| formula | space group | theory | single-crystal elastic constant C44 [GPa] | ν (Hill average) | longitudinal wave speed c<sub>L</sub> in a polycrystal [km s⁻¹] | isotropic aggregate V<sub>S</sub> [km s⁻¹] | Debye temperature from elastic constants [K] |
|---|---|---|---|---|---|---|---|
| δ-WN | P-6m2 | PET-OMAD-S (machine-learned potential) | 76.83 | 0.354 | 5.635 | 2.681 | 415.3 |
| Al3GaS3Se3 | R3 | SevenNet-l3i5 (machine-learned potential) | 24.75 | 0.335 | 5.558 | 2.770 | 343.3 |